DFT results

Task: estimate the DFT (PBEsol) result for silver at the rhodium position in Sc₃Rh₂In₃ intermetallic (P6̄2m, hexagonal) (1 out of 6).
Answer: average DOS within approximately ±0.4 eV of the Fermi level 0.599 states/eV per atom

Q: What does r2SCAN meta-GGA give for aluminum at the indium position in MgCu₄In intermetallic (F4̄3m, cubic) (1 out of 4)?
A: The average DOS within approximately ±0.4 eV of the Fermi level is 0.385 states/eV per atom.

Task: estimate the DFT (PBEsol) result for germanium at the aluminum position in LaAg₆Al₂ intermetallic (P4/mmm, tetragonal) (1 out of 8).
Answer: average DOS within approximately ±0.4 eV of the Fermi level 0.428 states/eV per atom

Task: estimate the DFT (PBEsol) result for a neutral Rh vacancy in Nb2RhAu2 (Immm) (35-atom cell).
Answer: average DOS within approximately ±0.4 eV of the Fermi level 0.794 states/eV per atom

Task: estimate the r2SCAN meta-GGA result for In substituting for Zn in YRu2Zn2C (P4/mmm) (12.5% In).
Answer: average DOS within approximately ±0.4 eV of the Fermi level 0.405 states/eV per atom

Task: estimate the rVV10 result for Ca3Mg8La (R3m).
Answer: average DOS within approximately ±0.4 eV of the Fermi level 0.751 states/eV per atom

Q: What does MGGAC give for Pt₂CuGa₃ intermetallic (R3̄c, rhombohedral)?
A: The average DOS within approximately ±0.4 eV of the Fermi level is 0.332 states/eV per atom.

Task: estimate the DFT (PBEsol) result for the lithium copper gallium sulfide LiCu₂GaS₄ (Fmm2, orthorhombic).
Answer: average DOS within approximately ±0.4 eV of the Fermi level 0.666 states/eV per atom

Task: estimate the MS-PBEl result for Mn5Si3-type Zr₅Si₃ (P6₃/mcm, hexagonal).
Answer: average DOS within approximately ±0.4 eV of the Fermi level 0.497 states/eV per atom

Q: What does HSE03 give for the ruthenium silicide Ru₅Si₃ (Pbam, orthorhombic)?
A: The average DOS within approximately ±0.4 eV of the Fermi level is 0.495 states/eV per atom.

Q: What does vdW-DF-cx give for Nb2GaC MAX phase (P63/mmc)?
A: The average DOS within approximately ±0.4 eV of the Fermi level is 0.411 states/eV per atom.

Q: What does SCAN give for lithium at the zinc position in Mg₆ZnAl intermetallic (C2/m, monoclinic) (1 out of 4)?
A: The average DOS within approximately ±0.4 eV of the Fermi level is 0.375 states/eV per atom.

Task: estimate the r2SCAN meta-GGA result for ordered Fe₃Ga₂Si₁.₅Ge₂.₅ (Amm2, orthorhombic).
Answer: average DOS within approximately ±0.4 eV of the Fermi level 0.386 states/eV per atom and energy of mixing ΔE_mix (reference states: Fe₃Ga₂Si₄ and Fe₃Ga₂Ge₄, both in space group Cmcm) 33.78 meV/atom

Task: estimate the r2SCAN meta-GGA result for Al substituting for Ge in FeGaGe (Fddd) (1 in 12).
Answer: average DOS within approximately ±0.4 eV of the Fermi level 0.444 states/eV per atom, spin polarization near EF -17.37 %, total magnetization of the cell 17.8 μ_B and largest local spin magnetic moment μ_spin 1.843 μ_B

Q: What does DFT (PBEsol) give for lead at the silver position (4-fold site) in YAg₆Al₄ intermetallic (P6̄m2, hexagonal) (1 out of 18)?
A: The average DOS within approximately ±0.4 eV of the Fermi level is 0.275 states/eV per atom.

Q: What does MS-PBEl give for a two-dimensional structure of tantalum molybdenum sulfide TaMo₂S₆?
A: The average DOS within approximately ±0.4 eV of the Fermi level is 0.292 states/eV per atom.

Q: What does WC give for Lu substituting for Nb (next to 5 Au and 9 Nb) in Nb3Au2 (I4/mmm) (1 in 15)?
A: The average DOS within approximately ±0.4 eV of the Fermi level is 0.704 states/eV per atom.

Q: What does OFR2 give for LaV2Si2C (P4/mmm)?
A: The average DOS within approximately ±0.4 eV of the Fermi level is 0.647 states/eV per atom.

Q: What does DFT (PBEsol) give for YB₂C₂ (I4/mcm, tetragonal)?
A: The average DOS within approximately ±0.4 eV of the Fermi level is 0.176 states/eV per atom.

Q: What does DFT (PBEsol) give for Sc₄PtZn₂Ga intermetallic (R3̄m, rhombohedral)?
A: The average DOS within approximately ±0.4 eV of the Fermi level is 0.597 states/eV per atom.

Task: estimate the DFT (PBEsol) result for the scandium cobalt arsenide Sc₂CoAs (Amm2, orthorhombic).
Answer: average DOS within approximately ±0.4 eV of the Fermi level 0.740 states/eV per atom

Task: estimate the r2SCAN meta-GGA result for Fe substituting for Ru (site 1 of 2) in Ba4LaRu3O12 (C2/m) (1 in 6) (remark: doubtful).
Answer: average DOS within approximately ±0.4 eV of the Fermi level 0.225 states/eV per atom, spin polarization near EF -48.98 %, total magnetization of the cell 11.95 μ_B and largest local spin magnetic moment μ_spin 1.621 μ_B

Q: What does r2SCAN-L give for neutral zirconium on the gallium site in zirconium gallium tin nitride Zr₄GaSnN₂ (P6̄m2, hexagonal) (32-atom supercell)?
A: The average DOS within approximately ±0.4 eV of the Fermi level is 0.474 states/eV per atom.

Task: estimate the r2SCAN+SOC result for a neutral Zn vacancy (site 1 of 2) in MgIr4Zn2Ga (P4/mmm) (32-atom cell).
Answer: average DOS within approximately ±0.4 eV of the Fermi level 0.677 states/eV per atom